DFT results

According to HSE06, CoRuScP2 [I-4m2] (remark: doubtful: it includes the strain energy of another functional's geometry) has a formation energy of -0.99 eV per atom.

At the HSE06 level, TiAgNaRb2Se4 [C222] shows a calculated band gap of 2.36 eV.

At the HSE06 level, Zn3HfMg2 [P4/mmm] shows an elastic constant C33 of 80.76 GPa, an elastic constant C44 of 64.67 GPa, a Poisson's ratio (Hill average) of 0.251, a longitudinal speed of sound in a polycrystal of 4.241 km/s, a transverse speed of sound in a polycrystal of 2.444 km/s and an elastic Debye temperature of 309.0 K.

At the AM05 level, TiSiCSn [R3m] shows a volume of 17.3 Å³ per atom.

According to HSE06, Ca3STe2 [P-3m1] has a calculated band gap of 2.23 eV.

At the PBEsol level, La4Al2O [I4/mmm] shows a volume of 27.3 Å³ per atom.

At the r2SCAN level, Mg2HfO4 [Imma] shows a volume of 11.7 Å³ per atom.

According to r2SCAN, ordered Mg0.2Zn0.8S0.8Te0.2 [P1] has a mean electronic relative permittivity of 5.544 and a long-wavelength refractive index (mean over directions) of 2.355.